The metal atom (of those within 4 Å) whose 1s level changes most at interstitial H (charge +1) in amorphous In-Ga-Zn oxide (In:Ga:Zn = 3:1:1) was studied in LAK ΔSCF on r2SCAN geometries (remark: not checked against measurements; a learned potential made the glass; some sites include a lasting rearrangement of the glass), where its scatter (1σ) of the core-level Zn 2p binding-energy shift (over 6 sites where that is Zn) equals 0.08 eV.

A metal with a share of the trapped electrons at interstitial H (charge -1; with two electrons trapped on metals) in amorphous Ga-Zn mixed oxide with a molar Ga-to-Zn ratio of 1:5 was studied in HSE06 ΔSCF on r2SCAN geometries (remark: not checked against measurements; a learned potential made the glass; most sites may ionize in a larger cell; most sites include a lasting rearrangement of the glass; most sites are probably less stable than at charge +1), where its scatter (1σ) of the core-level Zn 2p binding-energy shift (over 42 sites where that is Zn) equals 0.35 eV.

The metal atom (of those within 4 Å) whose 1s level changes most at an O vacancy (charge +2) in amorphous In-Ga-Zn oxide (In:Ga:Zn = 4:1:1) was studied in HSE06 ΔSCF on r2SCAN geometries (remark: not checked against measurements; a learned potential made the glass; some sites include a lasting rearrangement of the glass), where its scatter (1σ) of the core-level Zn 2p binding-energy shift (over 7 sites where that is Zn) equals 0.23 eV.